Calculations on Li2InPb (Fm-3m) (+3% biaxial strain in the (001) plane) with PBE yield a volume of 21.9 Å³ per atom.